amorphous In-Ga-Zn oxide (In:Ga:Zn = 1:3:6), O vacancy holding one H (charge 0; as H on metal; the missing O was bonded to 1 In, 1 Ga and 2 Zn; nearest metals Ga at 1.9 Å, Zn at 2.0 Å, Zn at 2.3 Å, In at 2.8 Å and Ga at 3.6 Å) by DFT-HSE06 (remark: not checked against measurements; a learned potential made the glass; it may ionize in a larger cell) -> energy above the average of the two neighbouring charge states (positive values indicate a form that is never stable) 0.63 eV
amorphous-phase InGaZnO4, interstitial H (charge 0; as H on metal; nearest metals Zn at 2.0 Å, Ga at 2.5 Å, Zn at 2.6 Å, Ga at 2.8 Å and Ga at 3.2 Å) by DFT-HSE06 (remark: not checked against measurements; a learned potential made the glass; the structure isn't a minimum in HSE06) -> energy of this form relative to the mean of the charge states either side, positive when it is never stable, counting only the hydride at -1 2.28 eV
amorphous Ga-Zn oxide (Ga:Zn = 1:1), O vacancy holding one H (charge 0; as H on metal; the missing O was bonded to 1 Ga and 3 Zn; nearest metals Zn at 1.8 Å, Zn at 1.9 Å, Ga at 1.9 Å, Ga at 2.9 Å and Zn at 3.0 Å) by DFT-HSE06 (remark: not checked against measurements; a learned potential made the glass; it may ionize in a larger cell) -> energy above the average of the two neighbouring charge states (positive values indicate a form that is never stable) 0.94 eV
amorphous indium zinc oxide with an atomic In:Zn ratio of 1:5, interstitial H (charge 0; as H on metal; nearest metals Zn at 1.7 Å, Zn at 1.8 Å, Zn at 2.1 Å, Zn at 3.0 Å and Zn at 3.1 Å) by DFT-HSE06 (remark: not checked against measurements; a learned potential made the glass; the structure isn't a minimum in HSE06) -> energy of this form relative to the mean of the charge states either side, positive when it is never stable, counting only the hydride at -1 2.25 eV
amorphous indium zinc oxide with an atomic In:Zn ratio of 1:3, interstitial H (charge 0; as H on metal; nearest metals Zn at 1.7 Å, Zn at 2.1 Å, Zn at 2.8 Å, Zn at 3.0 Å and Zn at 3.1 Å) by DFT-HSE06 (remark: not checked against measurements; a learned potential made the glass; the structure isn't a minimum in HSE06) -> energy of this form relative to the mean of the charge states either side, positive when it is never stable, counting only the hydride at -1 1.91 eV
a-InGaZnO (In:Ga:Zn = 10:1:1), interstitial H (charge 0; as H on metal; nearest metals Zn at 1.7 Å, In at 2.2 Å, In at 2.8 Å, In at 3.0 Å and Ga at 3.2 Å) by DFT-HSE06 (remark: not checked against measurements; a learned potential made the glass; the structure isn't a minimum in HSE06) -> energy of this form relative to the mean of the charge states either side, positive when it is never stable, counting only the hydride at -1 3.12 eV